First-principles data

According to DFT-HSE06, Cl on C's site next to P on C's site in 4H-SiC [P63mc] (4H polytype, charge -1, spin 1/2, on the hexagonal site of C and the quasi-cubic site of C, about C1 symmetry, nucleus: C with 4 Si at 1.83 to 1.89 Å, 1.83 Å from the atom with the most spin) (remark: probably depends on the cell's size) has a smallest-magnitude principal value of the ¹³C hyperfine tensor of 27.5 MHz, a middle principal component of the carbon-13 HFC tensor (ordered by magnitude) of 27.9 MHz, a largest-magnitude principal value of the ¹³C hyperfine tensor of 33.4 MHz and a core-polarization contribution to the ¹³C isotropic hyperfine coupling constant of -0.29 MHz.
According to r2SCAN+rVV10, a single Pb adatom on monolayer WSe2 (remark: this method missed its lab check on barriers) has a lowest hopping diffusion barrier of 0.244 eV.
At the RPBE on r2SCAN+rVV10 geometries level, t-PbZr0.5Ti0.5O3(001) (space group P4mm) between Ir-terminated IrAl(001) electrodes in short circuit (17 cation planes thick, ending in PbO, ordered alloy, CsCl-type IrAl strained to fit the film, abrupt single-domain model) (remark: the same calculation in HSE06 missed its lab check; the electrode is strained by up to 5.7%) shows a Φn (P pointing away from the interface) of 1.03 eV, an electron barrier height for polarization directed toward the interface of 1.10 eV, a p-type Schottky barrier with polarisation pointing away from the interface of 1.45 eV and an EF − EV at the interface that the polarisation points towards of 1.39 eV.
According to RPBE on r2SCAN geometries, Na interstitial in a-Ru50Ti50 (starting positions at the largest voids, after relaxation, mean over sites) (remark: not checked against measurements; a learned potential made the glass) has a solution energy relative to bulk Na of 2.67 eV and an E_sol(TS) of the lowest-barrier hop, ref. bulk Na of 3.36 eV.
At the r2SCAN+rVV10 level, a bilayer of GaSe-type Ga2SeTe (Se-Ga-Ga-Te from the bottom) on SnSe2 with its upper layer shifted 1/6 of the cell's long diagonal from AbC CbbC stacking (letters from the bottom, anions uppercase, strained to a common lattice, AbC AccA reached at 1/3) (remark: not checked against measurements) shows an energy relative to AbC AccA stacking of 49.90 meV per unit cell, an interlayer distance between facing atomic planes of 3.607 Å and an electrostatic potential step Δφ across the slab (vacuum above minus below) of 408.1 mV.
At the LC-ωPBE-D3(BJ)/SMD//B3LYP-D4 level, the aqueous-phase scission of the Si-C linkage by F⁻ in the SiF3-CH3 cluster representing a low-κ organosilicate dielectric (cluster-continuum, 1 added explicit waters, etchant at 1 M, addition–elimination via an adduct) (remark: this method missed its lab check; with so few waters the separated reactants lie too high, so the etchant seems too reactive) shows a Gibbs free energy of TS2 (Si–O bond formation) relative to the separated reactants at 25 °C of -2.3 kJ/mol.
According to r2SCAN+rVV10, the etch step (*O)SiF3 + HF(g) → *OH + SiF4(g) (HF breaking the last Si-O back bond; once the site has reacted with 2 HF) on α-cristobalite SiO2(101) with 4.9 NH2 per nm² (1.63 nm² cell) (remark: the surface is metastable, as it has a lower form) has a length of the newly formed O–H bond in the product of 0.97 Å.
At the DFT-r2SCAN level, Al:Hf0.75Zr0.25O2 in the antipolar Pbca phase, 12.5 cation% Al, with compensating V_O on 3.12% of O sites (zero external stress, random alloy modelled by one Hf21Zr7Al4O62 SQS) (remark: not checked against measurements) shows a shortest lattice parameter of the pseudocubic cell of 5.013 Å, an intermediate pseudocubic lattice parameter of 5.079 Å and a largest pseudocubic lattice parameter of 5.172 Å.
According to transition-state theory with Eckart tunneling on PBE0-D3(BJ)//ωB97X-D3(BJ), the gas-phase proton-transfer reaction ReF6 + HCl → ReClF5 + HF (remark: the same calculation in ωB97M-V missed its lab check on rates; strong spin-orbit coupling is left out) has a log10 k at 100 °C (high-pressure limit, k in cm³ molecule⁻¹ s⁻¹) of -26.2, a log10 k at 200 °C (high-pressure limit, k in cm³ molecule⁻¹ s⁻¹) of -23.5, a log10 k at 300 °C (high-pressure limit, k in cm³ molecule⁻¹ s⁻¹) of -21.7 and a log10 k at 400 °C (high-pressure limit, k in cm³ molecule⁻¹ s⁻¹) of -20.4.
At the RPBE on r2SCAN geometries level, diffusion of interstitial Ir in titanium mononitride [Fm-3m] (remark: not checked against measurements) shows a migration barrier in all three dimensions of 0.55 eV and a highest saddle-point energy along the Ir diffusion path relative to bulk Ir of 10.63 eV.
According to HSE06-D3(BJ)//r2SCAN+rVV10, the reaction O-H* + Al2Cl6 → O-Al2Cl5* + HCl (first ligand exchange) on (0001) surface of α-Al2O3, hydroxylated with 15.3 bridging OH per nm² (lateral cell size 1.37 nm²) (remark: r2SCAN+rVV10 missed its lab check on barriers; a barrierless path may exist; a higher saddle may lie on the way; other bonds change too) has a reverse barrier height measured from the adsorbed product state of 0.63 eV.
According to optB88-vdW on rev-vdW-DF2 geometries, an ordered monolayer of the phosphonic acid C11H25O4P (R-PO(OH)2 → RPO3H* + ½ H2, R = 11-hydroxyundecyl) on bare Ir(111) (5.24 molecules per nm², 1 per cell) (remark: this kind of calculation missed its lab check; such changes were mostly too negative; noisy by about 0.05 eV) has a ΔΦ of -2.31 eV.
At the DFT-HSE06 level, Ni_Ti in PZT 50/50 [R3m] shows a r_min(Ni–O), charge state q = -4 of 1.81 Å and a Ni dopant offset from the lattice site at q = -4 of 1.18 Å.
According to optB88-vdW//rev-vdW-DF2, the reaction TiCl4* → TiCl3* + Cl* on Al-terminated Al3Ti(110) precovered with 3.6 CH3CH(CH2)CH3 per nm² (1.4 nm² cell) (remark: the same calculation in rev-vdW-DF2 missed its lab check on clean surfaces' barriers; the layer rearranges into a higher form than its reference, and a lower one may exist; getting through the layer probably has a higher barrier; it binds differently on the clean surface) has a transition-state destabilization relative to the clean surface, both energies referenced to the gas (positive = less stable) of 2.09 eV.
According to DD-PBE0 on HSE06 geometries, Mn_Ga–Vac_Ga in gallium(III) nitride (charge -3, spin 2, about Cs symmetry, nucleus: Ga with 4 N at 1.87 to 1.97 Å, 3.14 Å from the atom with the most spin, mean of 2 alike) (remark: may be spin-contaminated; the isotropic part lacks core polarization) has a ⁶⁹Ga isotropic hyperfine coupling of 40.2 MHz and a ⁶⁹Ga anisotropic hyperfine parameter b (A∥ = a + 2b) of 1.77 MHz.
According to DD-r2SCAN, N on O's site next to interstitial H in cubic Sc2O3 [Ia-3] (in its lowest form at each charge) (remark: the pair may not be bound; not checked against measurements) has a trap level Et − Ev (0/3+) of 1.80 eV, a pressure dependence of the (+3/0) level above EV, d(ET − EV)/dP of -13 meV/GPa and a pressure dependence of the (+3/0) level depth below EC, d(EC − ET)/dP of 21 meV/GPa.
According to HISS, one Cl atom replacing one O atom in a-InGaZnO4 (oxygen position formerly bound to gallium (1.86 Å), zinc (1.97 Å) and indium (2.21 Å)) (remark: a learned potential made the glass; not checked against measurements; one site in one model; one of its charges may have a lower form; includes a lasting rearrangement of the glass) has a trap depth Ec − Et (-/+) of -0.81 eV.
At the DFT-r2SCAN level, the recoil ejection of SiH from the surface of initially bare Si(111), with adatoms and rest atoms (2×2), then modified (added H: 1.3 per nm²) (kick along the outward normal to the group SiH as a whole, which has 3 Si-Si bonds to the surface and whose Si lies 1.49 Å below the highest atom, 1.54 nm² cell at 0 K) shows a pre-kick average length of its Si-Si surface bonds of 2.33 Å, an intra-group Si-H bond length in the unkicked structure of 1.49 Å and an initial net Bader charge of the group of 0.22 e.
At the ωB97X-D3(BJ) level, gaseous MgCp(vinyl)⁻ (doublet, anion of: (cyclopentadienyl)(vinyl)magnesium) (remark: the ion is at best metastable) shows a zero-point energy EZP of 3.368 eV.
At the r2SCAN-D4//ωB97X-D3(BJ) level, the gas-phase proton-transfer reaction WH(O)2Cl + H2 → WH2(O)2 + HCl (remark: the same calculation in ωB97M-V missed its lab check on activation energies; the saddle lies below the separated products) shows a ΔH‡ (298 K, singlet path, vs. separated reactants) of 125.8 kJ/mol.
At the DFT-HSE06 level, Vac_O–Vac_Y in C-type yttria (charge 0, spin 1/2, on the Y site with 6 O at a mean 2.28 Å, about C1 symmetry, nucleus: O with 4 Y at 2.28 to 2.32 Å, 2.81 Å from the atom with the most spin) (remark: this charge is never the stable one) shows a PAW-sphere p spin population of the atom of 0.055 electrons.
At the harmonic transition-state theory on optB88-vdW//rev-vdW-DF2 level, CHCCHCCF2(ads) → CCCHCCF2(ads) + H(ads) on Al/Cu-terminated θ-CuAl2(101) (remark: the same calculation in rev-vdW-DF2 missed its lab check on barriers; the surface itself rearranges) shows a log10 kf(200 °C) in s⁻¹ of -0.2, a log10 kf(300 °C) in s⁻¹ of 2.2, a log10 kf(400 °C) in s⁻¹ of 4.0, a log10 of the reverse rate constant in s⁻¹ at 300 °C, per site at unit coverages of 3.1 and a log₁₀ of the surface reaction probability per collision from the gas phase at 300 °C of 0.0.
According to ωB97M-V//r2SCAN+rVV10, the ligand transfer F* + Zn(C2H5)2 → C2H5* + ZnF(C2H5), which hands C2H5 to a top Al atom (originally bonded to 5 F) on amorphous AlF3 (a-AlF3) (A = 1.39 nm² per surface cell) (remark: not checked against measurements; one site of one small amorphous model) has an initial-state adsorption energy E_ads (negative values indicate binding) of -0.98 eV, an E_rxn, isolated reactants to isolated products of 0.66 eV, a ΔE from separated reactants to adsorbed products, prior to desorption of -0.03 eV and a ΔE_des of the gaseous product of 0.69 eV.
At the r2SCAN ΔSCF on r2SCAN+rVV10 geometries level, a C atom (in C5HF6O2; bonded to O and 2 C; one of 2 alike) of reacted hexafluoroacetylacetone (enol) (split into C5HF6O2 (on Hf) and H (on O)) on HfO2(-111) (monoclinic, hydroxylated, 2.3 terminal OH + 2.3 bridging OH + 2.3 H2O per nm²) (at a coverage of 0.76/nm²) (remark: not checked against measurements; other products may be lower; less sure, as electrons probably drifted into a level that the hole pulls down) shows a core-level C 1s binding-energy shift (relative to C bonded to O and 2 C in gaseous Hhfac, a mean over 2 such atoms) of -1.95 eV and a final-state (screening) part of the C 1s shift (relative to C bonded to O and 2 C in gaseous Hhfac, a mean over 2 such atoms) of -1.30 eV.
According to DFT-HSE06, Mg_B–H_i in boron nitride [F-43m] (charge -1, spin 1/2, about C3v symmetry, nucleus: N with 4 B at 1.54 to 1.61 Å, 1.83 Å from the atom with the most spin, mean of 3 alike) (remark: this charge is never the stable one) has a ¹⁴N A-tensor eigenvalue of smallest magnitude of 20.7 MHz, a nitrogen-14 hyperfine interaction tensor eigenvalue with the middle absolute value of 21.0 MHz, a ¹⁴N hyperfine A-tensor eigenvalue with the largest absolute value of 30.0 MHz and a core contribution to A_iso(¹⁴N) of -2.33 MHz.
According to BEEF-vdW on rescaled rev-vdW-DF2 geometries, Si adsorbed on W(100) (1.2 Si atoms per nm², energetically preferred site) (remark: the same calculation in rev-vdW-DF2 missed its lab check on pure metals) has a binding energy of Si relative to bulk Si, negative if exothermic of -2.13 eV.
According to harmonic transition-state theory on optB88-vdW//rev-vdW-DF2, the reaction SiH3CH3* → CH3* + SiH3* on Ni/Si-terminated NiSi(111) precovered with 1.9 (Cp) per nm² (1.54 nm² cell) (remark: the same calculation in rev-vdW-DF2 missed its lab check on clean surfaces' barriers; an adsorbed state may be short-lived; only an estimate, as no saddle converged) has a log10 kf(200 °C) in s⁻¹ of -1.1, a log10 kf(300 °C) in s⁻¹ of 0.9 and a log10 kf(400 °C) in s⁻¹ of 2.3.
At the DFT-r2SCAN level, Sb on Ni's site in NiAl [Pm-3m] (remark: not checked against measurements; may not be converged with the cell's size) shows a defect formation energy of dissolved Sb, chemical potentials fixed by bulk Sb and bulk Ni of 4.28 eV.
According to r2SCAN+rVV10//rev-vdW-DF2, ZrI4* + H* → ZrI3* + HI* on Al-terminated D0₂₃-ZrAl3(110) (remark: the same calculation in rev-vdW-DF2 missed its lab check; the saddle is only one stage's, and another may be higher; DFT didn't follow the whole path) has an activation barrier with respect to the separately adsorbed reactants of 2.36 eV.
At the DFT-HSE06 level, V_O–F complex near the a-Al2O3/a-InGaZn4O7 interface (at a depth of 1.0 Å in amorphous InGaZn4O7 from interface 1) (remark: one site in one model; a lower structure may be missing; not checked against measurements) shows an Eb(F) referenced to F interstitial 7.0 Å inside a-InGaZn4O7, bound > 0, EF = EV of a-InGaZn4O7 of 1.37 eV.
According to RPBE//r2SCAN+rVV10, the reaction InCl3(THF)* + THF(g) → InCl3(THF)2* at a top In atom (originally bonded to 5 O) on clean In2O3(111) slab with the bixbyite structure (A = 1.78 nm² per surface cell) (remark: not checked against measurements; a state may be metastable) has a reaction energy of the ligand's uptake of 0.69 eV.
At the ωB97M-V/SMD//B3LYP-D4 level, transition state 1 in the aqueous-phase Al–Sb scission of the AlSb model cluster Al(OH)2(H2O)-SbH2 by HF (3 further explicit waters, etchant at 1 mol/L, a path on which the metal first binds the new group; at this point: Al-F forms and H transfer) shows an Al-F Wiberg bond order (forming bond) of 0.17.